Computed values

Crystal, Case, Functional, Remark, Initial-state O 1s binding-energy shift (relative to its element's mean in the defect-free film) [eV], Initial-state O 1s binding-energy shift (relative to the same atom without the defect) [eV]
amorphous InGaZnO4, "O atom (bonded to 3 Zn; to 1 In and 3 Zn without the defect; 2.10 Å from the defect) at interstitial H (charge +1; as a hydroxyl; nearest metals Zn at 2.4 Å, In at 2.7 Å, In at 2.9 Å, Zn at 2.9 Å and In at 2.9 Å)", DFT-r2SCAN, "not checked against measurements; a learned potential made the glass; includes a lasting rearrangement of the glass; without the cell's charged background, about 0.2 eV higher per unit of positive charge; with the core hole its sign may differ", -0.18, -0.46